Computed values

Al3 B5 N8 [Cm], sulfur substitutional on nitrogen (site 4 of 6), 1 in 16 by PBEsol (remark: doubtful) -> substitution energy 5.4 eV